Simulation summary

We ran ωB97X-D3(BJ) on the gas-phase transition state for the protolysis VOCl₃ + (CH₃)₂NNH₂ → VO(CH₃N(CH₃)NH)Cl₂ + HCl (reaction path with spin multiplicity 1) and found that its length of the breaking V–Cl bond is 3.15 Å, its bond order (Mayer) of the V–Cl bond undergoing cleavage is 0.18, its length of the breaking H–N bond is 1.15 Å, its bond order (Mayer) of the H–N bond undergoing cleavage is 0.57, its distance between the V and N atoms of the bond being made is 1.99 Å and its Mayer bond order of the incipient V···N bond is 1.17. We ran ωB97X-D3(BJ) on the transition state of the gas-phase ligand exchange VOCl3 + Al(N(CH3)2)3 → VO(N(CH3)2)Cl2 + Al(N(CH3)2)2Cl (reaction step 1 of 2 on the singlet potential energy surface) and found that its distance between the V and Cl atoms whose bond is broken in the reaction is 2.20 Å, its vanadium-chlorine bond order from Mayer analysis for the bond that the reaction breaks is 1.03, its distance between the Al and N atoms whose bond is broken in the reaction is 1.90 Å, its aluminum-nitrogen bond order from Mayer analysis for the bond that the reaction breaks is 0.70, its distance between the V and N atoms that become bonded in the reaction is 2.17 Å and its vanadium-nitrogen bond order from Mayer analysis for the bond that the reaction forms is 0.58.